First-principles data

L12 Fe3Pd (space group Pm-3m); DFT-PBE; density of states within about 0.2 eV of the Fermi level: 1.129 states/eV per atom; mean Fermi velocity: 2.802 10⁵ m/s; spin polarisation near the Fermi level: -74.96 %; largest spin moment on one atom: 2.806 μB
WNi(101) surface (space group P4/mmm), 10.8-Å-thick slab; PW91; density of states within about 0.2 eV of the Fermi level: 0.844 states/eV per atom